{"compound": "Pb3(XeF2)11(PF6)6", "space_group": "C2/m", "method": "r²SCAN+rVV10", "electron mass within layers [m_e]": 1.2, "electron density of states mass [m_e]": 1.4, "effective density of conduction states at 300 K [per cm³]": 4.2e+19, "distance to the next conduction band [eV]": 0.00, "hole mass [m_e]": 6.3, "hole mass within layers [m_e]": 4.4}
{"compound": "C14H8Cl4K2O5", "space_group": "C2/c", "method": "r²SCAN+rVV10", "electron mass within layers [m_e]": 3.0, "electron density of states mass [m_e]": 3.6, "effective density of conduction states at 300 K [per cm³]": 1.7e+20, "distance to the next conduction band [eV]": 0.00, "hole mass [m_e]": 14, "hole mass within layers [m_e]": 10}
{"compound": "monoclinic Cu(IO₃)₂·2H₂O", "space_group": "No. 14", "method": "r²SCAN+rVV10", "electron mass within layers [m_e]": 47, "electron density of states mass [m_e]": 13, "effective density of conduction states at 300 K [per cm³]": 1.1e+21, "distance to the next conduction band of its spin [eV]": 1.63, "hole density of states mass [m_e]": 21, "effective density of valence states at 300 K [per cm³]": 2.4e+21}
{"compound": "NiBSe3", "space_group": "C2/m", "method": "r²SCAN+rVV10", "electron mass within layers [m_e]": 0.38, "electron density of states mass [m_e]": 1.6, "effective density of conduction states at 300 K [per cm³]": 4.9e+19, "distance to the next conduction band [eV]": 0.40, "hole mass [m_e]": 0.59, "hole mass within layers [m_e]": 0.41}
{"compound": "triclinic Cu₃SeI", "space_group": "No. 1", "method": "r²SCAN+rVV10", "electron mass within layers [m_e]": 0.22, "electron density of states mass [m_e]": 0.27, "effective density of conduction states at 300 K [per cm³]": 3.5e+18, "distance to the next conduction band [eV]": 1.81, "hole mass [m_e]": 0.43, "hole mass within layers [m_e]": 0.29}
{"compound": "monoclinic PbCdI₄", "space_group": "No. 12", "method": "r²SCAN+rVV10", "electron mass within layers [m_e]": 0.39, "electron density of states mass [m_e]": 0.50, "effective density of conduction states at 300 K [per cm³]": 8.8e+18, "distance to the next conduction band [eV]": 0.63, "hole mass [m_e]": 0.94, "hole mass within layers [m_e]": 0.85}
{"compound": "orthorhombic TaSe₂", "space_group": "No. 42", "method": "r²SCAN+rVV10", "electron mass within layers [m_e]": 1.4, "electron density of states mass [m_e]": 2.7, "effective density of conduction states at 300 K [per cm³]": 1.1e+20, "distance to the next conduction band of its spin [eV]": 0.24, "hole mass [m_e]": 1.4, "hole mass within layers [m_e]": 1.1}
{"compound": "monoclinic BiPaSe₄", "space_group": "No. 10", "method": "r²SCAN+rVV10", "electron mass within layers [m_e]": 2.1, "electron density of states mass [m_e]": 6.7, "effective density of conduction states at 300 K [per cm³]": 4.4e+20, "distance to the next conduction band [eV]": 0.04, "hole mass [m_e]": 0.69, "hole mass within layers [m_e]": 0.51}